{"formula": "CsMgBr₃ (cesium magnesium bromide)", "sg": "P6₃/mmc", "case": "cell parameters taken from CsMgI₃", "xc": "vdW-DF3-opt1", "remark": "without LO-TO splitting", "top zone-centre optical mode [cm⁻¹]": 283}
{"formula": "Rb₂CdZnF₆ (rubidium cadmium zinc fluoride)", "sg": "Fm-3m", "xc": "r2SCAN meta-GGA", "remark": "doubtful", "harmonic average of the effective mass of holes over crystal directions [m_e]": 1.083}
{"formula": "Ge₄SSeTe₂", "sg": "R3m", "case": "(0001) plane strained biaxially by -0.5%", "xc": "r2SCAN meta-GGA", "lattice constant a [Å]": 4.005, "c lattice constant [Å]": 43.25, "ρ_calc [g/cc]": 5.444, "mean nearest-neighbor separation [Å]": 2.688, "minimum first-shell distance around Ge [Å]": 2.572, "maximum first-shell bond length around germanium [Å]": 3.305}
{"formula": "Ba₂AgP (barium silver phosphide)", "sg": "R3m", "xc": "r2SCAN meta-GGA", "V/N [Å³ per atom]": 39}
{"formula": "Cu₄Ge₂S₃Se₅Zn₂", "sg": "P1", "xc": "DFT (PBEsol)", "Debye temperature from elastic constants [K]": 299.6}
{"formula": "Nb₃Ru intermetallic", "sg": "Immm", "xc": "DFT (PBEsol)", "formation energy [eV per atom]": -0.2}
{"formula": "Cu₂S₂SiTe₂Zn", "sg": "C2", "case": "(001) plane strained biaxially by +0.75%", "xc": "HSE06 hybrid DFT", "maximum first-shell bond length around silicon [Å]": 2.172, "out-of-plane strain ε⊥ for the (001) orientation [%]": -0.732}
{"formula": "alpha-AlAsO₄", "case": "(0001) plane strained biaxially by -0.75%", "xc": "DD-RSH-CAM", "computed energy band gap [eV]": 9.4}